Simulation summary

harmonic transition-state theory on rev-vdW-DF2 run on the reaction Rh(C2H4)(Cp)* → Rh(C2H4)* + (Cp)* on Rh(111) (remark: this method missed its lab check on barriers; an adsorbate's ring lies on the surface, and has nearly left its metal; DFT didn't follow the whole path) finished: log10 of the forward rate constant in s⁻¹ at 200 °C = 11.9, log10 of the forward rate constant in s⁻¹ at 300 °C = 12.1, log10 of the forward rate constant in s⁻¹ at 400 °C = 12.2
harmonic transition-state theory on RPBE//rev-vdW-DF2 run on dissociation of Ir(acac)(CO)2* into Ir(CO)2* and acac* on Ir(211) holding 5.5 H adatoms per nm², 1.82 nm² cell, acac: acetylacetonate (remark: an adsorbed state may be short-lived; may be too fast, as any rise to the separated fragments isn't counted) finished: log10 of the forward rate constant in s⁻¹ at 200 °C = 12.5, log10 of the forward rate constant in s⁻¹ at 300 °C = 12.7, log10 of the forward rate constant in s⁻¹ at 400 °C = 12.8
harmonic transition-state theory on optB88-vdW//rev-vdW-DF2 run on the reaction HCOOH* + F* → HCOO* + HF* on Ru(0001) precovered with 11.8 F per nm², 1.02 nm² cell (remark: the same calculation in rev-vdW-DF2 missed its lab check on clean surfaces' barriers; only an estimate, as no saddle converged) finished: log10 of the forward reaction rate per site in s⁻¹ at unit coverages and 200 °C = 1.5, log10 of the forward reaction rate per site in s⁻¹ at unit coverages and 300 °C = 3.4, log10 of the forward reaction rate per site in s⁻¹ at unit coverages and 400 °C = 4.8
harmonic transition-state theory on optB88-vdW//rev-vdW-DF2 run on the reaction SiClF3* → SiClF2* + F* on Co/Si-terminated CoSi2(110) (remark: the same calculation in rev-vdW-DF2 missed its lab check on barriers; DFT didn't follow the whole path) finished: log10 of the forward rate constant in s⁻¹ at 200 °C = 2.3, log10 of the forward rate constant in s⁻¹ at 300 °C = 3.9, log10 of the forward rate constant in s⁻¹ at 400 °C = 5.1, common logarithm of the rate constant of the back reaction in s⁻¹ per site, at 300 °C and unit coverages = 0.4, log10 of the reactive sticking probability at 300 °C = -8.8
harmonic transition-state theory on rev-vdW-DF2 run on fragmentation of surface-bound Al(N(CH3)2)F into AlF and N(CH3)2 adsorbates on the aluminum-terminated (100) facet of NiAl (remark: this method missed its lab check on barriers) finished: log10 of the forward rate constant in s⁻¹ at 200 °C = 4.9, log10 of the forward rate constant in s⁻¹ at 300 °C = 6.4, log10 of the forward rate constant in s⁻¹ at 400 °C = 7.4, common logarithm of the rate constant of the back reaction in s⁻¹ per site, at 300 °C and unit coverages = 4.9
harmonic transition-state theory on r²SCAN+rVV10//rev-vdW-DF2 run on Ru(CH3C(CH2)CH3)Cl3* → RuCl3* + CH3C(CH2)CH3* on the Al/Ru-terminated RuAl(110) surface (remark: the same calculation in rev-vdW-DF2 missed its lab check on barriers; the barrier may be far too high, as the path may not begin at the reactant's lowest pose; the slab's lower magnetic state isn't used) finished: log10 of the forward rate constant in s⁻¹ at 200 °C = 8.5, log10 of the forward rate constant in s⁻¹ at 300 °C = 9.4, log10 of the forward rate constant in s⁻¹ at 400 °C = 10.1, common logarithm of the rate constant of the back reaction in s⁻¹ per site, at 300 °C and unit coverages = 9.6
harmonic transition-state theory on rev-vdW-DF2 run on reaction Al(C2H5)2(Cp)* → Al(C2H5)2* + (Cp)* on Al-terminated θ-CuAl2(001) (remark: this method missed its lab check on barriers; an adsorbate's ring lies on the surface, and has nearly left its metal) finished: log10 of the forward rate constant in s⁻¹ at 200 °C = 10.7, log10 of the forward rate constant in s⁻¹ at 300 °C = 11.1, log10 of the forward rate constant in s⁻¹ at 400 °C = 11.5
harmonic transition-state theory on optB88-vdW//rev-vdW-DF2 run on reaction Mo((CH3)3CN)2(N(CH3)2)2* → Mo(CH3C(CH2)(CH3)N)((CH3)3CN)(N(CH3)2)2* + H* on Mo/Si-terminated tetragonal MoSi2(110) (remark: the same calculation in rev-vdW-DF2 missed its lab check on barriers) finished: log10 of the forward rate constant in s⁻¹ at 200 °C = 4.0, log10 of the forward rate constant in s⁻¹ at 300 °C = 5.5, log10 of the forward rate constant in s⁻¹ at 400 °C = 6.5, common logarithm of the rate constant of the back reaction in s⁻¹ per site, at 300 °C and unit coverages = 4.9, log10 of the reactive sticking probability at 300 °C = 0.0
harmonic transition-state theory on RPBE//rev-vdW-DF2 run on SiH(CH3)3* → Si(CH3)3* + H* on Mo(110) already carrying 2.9 × 10¹⁴ (CH3)3CN/cm², supercell area of 1.75 nm² (remark: the saddle is mainly another motion than the bond's breaking; may be too fast, as any rise to the separated fragments isn't counted; the reactant is unbound in this method, so this means little) finished: log10 of the forward rate constant in s⁻¹ at 200 °C = -8.5, log10 of the forward rate constant in s⁻¹ at 300 °C = -5.2, log10 of the forward rate constant in s⁻¹ at 400 °C = -2.8
harmonic transition-state theory on r²SCAN+rVV10//rev-vdW-DF2 run on dissociation of SiH2F2* into SiHF2* and H* on the Si-terminated HfSi(210) surface (lattice parameters b < c < a) (remark: the same calculation in rev-vdW-DF2 missed its lab check on barriers) finished: log10 of the forward rate constant in s⁻¹ at 200 °C = 9.9, log10 of the forward rate constant in s⁻¹ at 300 °C = 10.7, log10 of the forward rate constant in s⁻¹ at 400 °C = 11.2, common logarithm of the rate constant of the back reaction in s⁻¹ per site, at 300 °C and unit coverages = 13.1, log10 of the reactive sticking probability at 300 °C = 0.0